* orthorhombic AgLuSe2 (P2_12_12_1), (001) face, 20.1 Å thick: HSE06@PBE electron affinity 4.13 eV
* α-GeTe, (11-20) face, 6.2 Å thick: SCAN electron affinity 4.45 eV [lab value: GeTe (R3m): electron affinity = 4.2 eV (2e+20 carriers per cm³, from Al-Al2O3-GeTe junction, tunnelling)]
* rhombohedral BrCdNZn (R3m), (11-20) face, 3.5 Å thick: DFT-PBE electron affinity 4.15 eV
* orthorhombic Br2CuLi (Pmn2_1), (100) face, 8.0 Å thick: DFT-PBEsol electron affinity 3.09 eV